DFT results

orthorhombic CsInO6Pb2 (space group Cmcm) by r2SCAN+rVV10 -> shear modulus 21 GPa, Young's modulus of elasticity 55 GPa
L21 Au2InZr by r²SCAN -> shear modulus 26 GPa, Young's modulus of elasticity 74 GPa
cubic BiKNa2 (space group Fm-3m) by r2SCAN+rVV10 -> shear modulus 14 GPa, Young's modulus of elasticity 35 GPa
orthorhombic F6LaTl (space group Pmn2_1) by r²SCAN -> shear modulus 38 GPa, Young's modulus of elasticity 99 GPa
monoclinic B4S4V5 (space group P2/m) by PBE -> shear modulus 129 GPa, Young's modulus of elasticity 299 GPa
rhombohedral MgNiO6Ti2 (space group R3) by r2SCAN+U -> shear modulus 94 GPa, Young's modulus of elasticity 242 GPa
orthorhombic Li2O6SiTe (space group Pnn2) by r2SCAN+rVV10 -> shear modulus 99 GPa, Young's modulus of elasticity 243 GPa
cubic MnS4Y2 (space group Fd-3m) by r²SCAN -> shear modulus 27 GPa, Young's modulus of elasticity 71 GPa